- BaTeS3 in Pnma, at a temperature of 300 K: r²SCAN+rVV10 lattice thermal conductivity (a) 0.80 W/(m K), lattice thermal conductivity (b) 0.72 W/(m K), lattice thermal conductivity (c) 0.71 W/(m K)
- Sr4BaS5 in Immm, at a temperature of 300 K: r²SCAN+rVV10 lattice thermal conductivity (a) 7.3 W/(m K), lattice thermal conductivity (b) 7.1 W/(m K), lattice thermal conductivity (c) 5.4 W/(m K)
- MgS in R3m, at a temperature of 300 K: DFT (r2SCAN) lattice thermal conductivity 34 W/(m K), isotopically pure lattice thermal conductivity 36 W/(m K), lattice thermal conductivity in 100 nm grains 18 W/(m K), lattice thermal diffusivity 21 mm²/s, isochoric heat capacity 1.60 MJ/(m³ K), heat capacity weighted anharmonic linewidth percent of frequency 0.63
- SnInTe in R-3m, at a temperature of 600 K: r²SCAN+rVV10 lattice thermal conductivity 1.9 W/(m K), isotopically pure lattice thermal conductivity 1.9 W/(m K), lattice thermal conductivity in 100 nm grains 1.3 W/(m K), lattice thermal diffusivity 1.7 mm²/s, isochoric heat capacity 1.15 MJ/(m³ K), heat capacity weighted anharmonic linewidth percent of frequency 3.1
- Ti2MnSbO8 in Cmmm, at a temperature of 600 K: r²SCAN+U lattice thermal conductivity 5.1 W/(m K), isotopically pure lattice thermal conductivity 5.1 W/(m K), lattice thermal conductivity in 100 nm grains 4.4 W/(m K), lattice thermal diffusivity 1.5 mm²/s, isochoric heat capacity 3.50 MJ/(m³ K), heat capacity weighted anharmonic linewidth percent of frequency 6.1
- TbPtSb in F-43m, at 300 K: DFT (r2SCAN) lattice thermal conductivity 5.0 W/(m K), isotopically pure lattice thermal conductivity 5.0 W/(m K), lattice thermal conductivity in 100 nm grains 3.4 W/(m K), lattice thermal diffusivity 3.0 mm²/s, isochoric heat capacity 1.69 MJ/(m³ K), heat capacity weighted anharmonic linewidth percent of frequency 0.99
- Ti2Mn2CoS8 in C2/m, at a temperature of 300 K: DFT (r2SCAN) (remark: metallic, and in good metals electrons carry most of the heat; the lattice part leaves out scattering by electrons, so may be too high) lattice thermal conductivity (a) 1.8 W/(m K), lattice thermal conductivity (b) 3.9 W/(m K), lattice thermal conductivity (c) 2.2 W/(m K)
- Er2Si2O7 in C2/m, at a temperature of 600 K: DFT (r2SCAN) lattice thermal conductivity (a) 5.1 W/(m K), lattice thermal conductivity (b) 3.0 W/(m K), lattice thermal conductivity (c) 3.9 W/(m K)
- Cu2NiO3 in Pmmn, at 300 K: r²SCAN+U lattice thermal conductivity 19 W/(m K), isotopically pure lattice thermal conductivity 20 W/(m K), lattice thermal conductivity in 100 nm grains 9.5 W/(m K), lattice thermal diffusivity 5.7 mm²/s, isochoric heat capacity 3.43 MJ/(m³ K), heat capacity weighted anharmonic linewidth percent of frequency 1.6
- Ga2TeS2 in I41md, at 300 K: r²SCAN+rVV10 lattice thermal conductivity 4.4 W/(m K), isotopically pure lattice thermal conductivity 4.5 W/(m K), lattice thermal conductivity in 100 nm grains 2.0 W/(m K), lattice thermal diffusivity 2.9 mm²/s, isochoric heat capacity 1.49 MJ/(m³ K), heat capacity weighted anharmonic linewidth percent of frequency 1.1
- LiNbO3-type ZnPbO3 in R3c, at a temperature of 300 K: DFT (r2SCAN) lattice thermal conductivity 5.5 W/(m K), isotopically pure lattice thermal conductivity 5.5 W/(m K), lattice thermal conductivity in 100 nm grains 3.5 W/(m K), lattice thermal diffusivity 2.0 mm²/s, isochoric heat capacity 2.79 MJ/(m³ K), heat capacity weighted anharmonic linewidth percent of frequency 3.0
- beta-B6O, at a temperature of 600 K: DFT (r2SCAN) lattice thermal conductivity 61 W/(m K), isotopically pure lattice thermal conductivity 66 W/(m K), lattice thermal conductivity in 100 nm grains 29 W/(m K), lattice thermal diffusivity 14 mm²/s, isochoric heat capacity 4.31 MJ/(m³ K), heat capacity weighted anharmonic linewidth percent of frequency 0.37
- Cs2GeSe4 in C2/m, at a temperature of 300 K: r²SCAN+rVV10 lattice thermal conductivity 0.49 W/(m K), isotopically pure lattice thermal conductivity 0.49 W/(m K), lattice thermal conductivity in 100 nm grains 0.42 W/(m K), lattice thermal diffusivity 0.44 mm²/s, isochoric heat capacity 1.12 MJ/(m³ K), heat capacity weighted anharmonic linewidth percent of frequency 3.7
- Bi4Pd4Zr3 in I-42m, at a temperature of 600 K: DFT (r2SCAN) lattice thermal conductivity (a) 3.1 W/(m K), lattice thermal conductivity (b) 3.1 W/(m K), lattice thermal conductivity (c) 3.0 W/(m K)
- MoO3 in Pna21, at 300 K: DFT (r2SCAN) lattice thermal conductivity 4.9 W/(m K), isotopically pure lattice thermal conductivity 5.0 W/(m K), lattice thermal conductivity in 100 nm grains 4.3 W/(m K), lattice thermal diffusivity 2.2 mm²/s, isochoric heat capacity 2.22 MJ/(m³ K), heat capacity weighted anharmonic linewidth percent of frequency 2.3
- NbGd3O7 in Pnma, at a temperature of 300 K: DFT (r2SCAN) lattice thermal conductivity 2.2 W/(m K), isotopically pure lattice thermal conductivity 2.2 W/(m K), lattice thermal conductivity in 100 nm grains 1.8 W/(m K), lattice thermal diffusivity 0.90 mm²/s, isochoric heat capacity 2.44 MJ/(m³ K), heat capacity weighted anharmonic linewidth percent of frequency 4.0
- SrS3 in P-421m, at a temperature of 300 K: DFT (r2SCAN) lattice thermal conductivity (a) 1.5 W/(m K), lattice thermal conductivity (b) 1.5 W/(m K), lattice thermal conductivity (c) 1.4 W/(m K)
- MgCu2GeSe4 in I-42m, at a temperature of 300 K: DFT (r2SCAN) lattice thermal conductivity 4.8 W/(m K), isotopically pure lattice thermal conductivity 4.9 W/(m K), lattice thermal conductivity in 100 nm grains 2.3 W/(m K), lattice thermal diffusivity 2.8 mm²/s, isochoric heat capacity 1.73 MJ/(m³ K), heat capacity weighted anharmonic linewidth percent of frequency 2.3
- CrMgBO4 in Pnma, at a temperature of 300 K: r²SCAN+U lattice thermal conductivity 22 W/(m K), isotopically pure lattice thermal conductivity 22 W/(m K), lattice thermal conductivity in 100 nm grains 13 W/(m K), lattice thermal diffusivity 7.7 mm²/s, isochoric heat capacity 2.83 MJ/(m³ K), heat capacity weighted anharmonic linewidth percent of frequency 0.70
- HfCr3Cu2Se8 in R-3m, at a temperature of 600 K: DFT (r2SCAN) (remark: metallic, and in good metals electrons carry most of the heat; the lattice part leaves out scattering by electrons, so may be too high) lattice thermal conductivity 2.4 W/(m K), isotopically pure lattice thermal conductivity 2.4 W/(m K), lattice thermal conductivity in 100 nm grains 1.5 W/(m K), lattice thermal diffusivity 1.2 mm²/s, isochoric heat capacity 1.96 MJ/(m³ K), heat capacity weighted anharmonic linewidth percent of frequency 2.9
- Rb3CsSe2 in Pmc21, at a temperature of 300 K: r²SCAN+rVV10 lattice thermal conductivity 0.48 W/(m K), isotopically pure lattice thermal conductivity 0.48 W/(m K), lattice thermal conductivity in 100 nm grains 0.43 W/(m K), lattice thermal diffusivity 0.45 mm²/s, isochoric heat capacity 1.05 MJ/(m³ K), heat capacity weighted anharmonic linewidth percent of frequency 6.0
- BeZnTe2 in Pmn21, at a temperature of 600 K: r²SCAN+rVV10 lattice thermal conductivity (a) 8.7 W/(m K), lattice thermal conductivity (b) 6.7 W/(m K), lattice thermal conductivity (c) 7.0 W/(m K)
- Ru2Yb2O7 in Fd-3m, at a temperature of 300 K: DFT (r2SCAN) lattice thermal conductivity 4.5 W/(m K), isotopically pure lattice thermal conductivity 4.5 W/(m K), lattice thermal conductivity in 100 nm grains 2.7 W/(m K), lattice thermal diffusivity 1.6 mm²/s, isochoric heat capacity 2.79 MJ/(m³ K), heat capacity weighted anharmonic linewidth percent of frequency 2.9
- ZnMg3O4 in P4/mmm, at a temperature of 300 K: DFT (r2SCAN) lattice thermal conductivity (a) 22 W/(m K), lattice thermal conductivity (b) 22 W/(m K), lattice thermal conductivity (c) 16 W/(m K)